Calculated properties

the reaction C2* → 2 C* on Al/Cu-terminated η2-CuAl(001) (axes b < c < a) by rev-vdW-DF2 (remark: this method missed its lab check; the surface itself rearranges) => activation barrier relative to the adsorbed reactant 2.57 eV
O2* → 2 O* on acac-precovered Ir(111) (3.1 acac/nm²), 1.61 nm² cell, acac: acetylacetonate by r2SCAN+rVV10//rev-vdW-DF2 (remark: the same calculation in rev-vdW-DF2 missed its lab check on clean surfaces' barriers; the layer rearranges into a lower form than its reference; an adsorbed state may be short-lived; the layer has a lower arrangement that the search missed; counts from the reactant's rearranged layer; the search may have missed a lower arrangement of the layer) => activation barrier relative to the adsorbed reactant 0.12 eV
elementary step *PO → *O + *P on Rh(100) by rev-vdW-DF2 (remark: this method missed its lab check) => activation barrier relative to the adsorbed reactant 1.51 eV
reaction Ru(Me-amd)2(CO)2* → Ru(CH3NC(CH3)NCH2)(Me-amd)(CO)2* + H* on Ru(10-15) precovered with 5.9 CO per nm², 1.69 nm² cell, Me-amd: N,N'-dimethylacetamidinate by RPBE//rev-vdW-DF2 (remark: the reactant is unbound in this method, so this means little) => activation barrier relative to the adsorbed reactant 0.77 eV
CH2OH* → CHOH* + H* step on a θ-CuAl2(101) slab with mixed Al/Cu termination by optB88-vdW//rev-vdW-DF2 (remark: the same calculation in rev-vdW-DF2 missed its lab check) => activation barrier relative to the adsorbed reactant 1.43 eV
the reaction SiH3OCH(CH2N(CH3)2)(CH3)* → SiH2OCH(CH2N(CH3)2)(CH3)* + H* on Ni(111) by RPBE//rev-vdW-DF2 (remark: the path may rise further; it probably has a faster way to split; only an estimate, as no saddle converged; the reactant is unbound in this method, so this means little) => activation barrier relative to the adsorbed reactant 0.53 eV
the reaction Si3H8* → SiH3SiH2* + SiH3* on Ni/Si-terminated NiSi(111) precovered with 6.9 Cl per nm², 1.16 nm² cell by r2SCAN+rVV10//rev-vdW-DF2 (remark: the same calculation in rev-vdW-DF2 missed its lab check on clean surfaces' barriers; an adsorbed state may be short-lived) => activation barrier relative to the adsorbed reactant 2.03 eV
reaction Al(CH3CH(CH2)CH3)(Me-amd)* → Al(Me-amd)* + CH3CH(CH2)CH3* on Al-terminated Ni2Al3(10-11), Me-amd: N,N'-dimethylacetamidinate by r2SCAN+rVV10//rev-vdW-DF2 (remark: the same calculation in rev-vdW-DF2 missed its lab check) => activation barrier relative to the adsorbed reactant 1.80 eV
*Mo(CH2CHCHCH2)3 → *Mo(CH2CHCHCH2)2(CH2CHCCH2) + *H on Mo(110) predosed with hydrogen to 11.4 atoms nm⁻², 1.75 nm² cell by r2SCAN+rVV10//rev-vdW-DF2 (remark: the same calculation in rev-vdW-DF2 missed its lab check on clean surfaces' barriers) => activation barrier relative to the adsorbed reactant 0.61 eV, transition-state energy referenced to the vapor-phase reactant -3.13 eV
TaCl dissociation (TaCl* → Ta* + Cl*) on Al3Ta(110), Al terminated, at an Al precoverage of 17.2 per nm², 1.4 nm² cell by r2SCAN+rVV10//rev-vdW-DF2 (remark: the same calculation in rev-vdW-DF2 missed its lab check on clean surfaces' barriers; the surface itself rearranges; a lower path, on which other bonds change too, may exist; the top lies below the separated reactants or products) => activation barrier relative to the adsorbed reactant 1.46 eV
formation of cyclo[CCH2CH2CHCCHCH2CH]* and H* from cyclo[CCHCH2CH2CHCHCH2CH]* on the Pt(111) facet by RPBE//rev-vdW-DF2 => activation barrier relative to the adsorbed reactant 0.68 eV
elementary step Al(CH3)BrCl* → Al(CH3)Cl* + Br* on D0₂₃-type ZrAl3(110) with Al termination by optB88-vdW//rev-vdW-DF2 (remark: the same calculation in rev-vdW-DF2 missed its lab check) => activation barrier relative to the adsorbed reactant 0.06 eV, transition-state energy referenced to the vapor-phase reactant -1.91 eV
the reaction SiHCl3* → SiCl3* + H* on Si-terminated IrSi(011) (axes b < a < c) precovered with 5.1 F per nm², 1.57 nm² cell by r2SCAN+rVV10//rev-vdW-DF2 (remark: the same calculation in rev-vdW-DF2 missed its lab check on clean surfaces' barriers) => activation barrier relative to the adsorbed reactant 0.35 eV, ΔΔE_TS (covered − clean, each vs. gas phase) 0.29 eV
dissociation of adsorbed AlCl3 into AlCl2* and Cl* on Al-terminated RuAl(100) bearing 1.9 PF3 per nm², 1.07 nm² cell by rev-vdW-DF2 (remark: this method missed its lab check on clean surfaces' barriers) => activation barrier relative to the adsorbed reactant 0.50 eV, transition-state energy referenced to the vapor-phase reactant -1.97 eV
cleavage of CH3 from Si(CH3)2(OC(CH3)(CHC(CH3)(O))) to form Si(CH3)(OC(CH3)(CHC(CH3)(O))) on Cu(111) (reactant and both products adsorbed) by optB88-vdW//rev-vdW-DF2 (remark: the same calculation in rev-vdW-DF2 missed its lab check) => activation barrier relative to the adsorbed reactant 1.24 eV
the reaction MoO2Br2* → MoOBr2* + O* on Si-terminated Mo3Si(110) precovered with 17.7 Mo per nm², 1.35 nm² cell by RPBE//rev-vdW-DF2 (remark: it may split as it lands; the barrier may be too high, as the path starts above the reactants' lowest state) => activation barrier relative to the adsorbed reactant 0.60 eV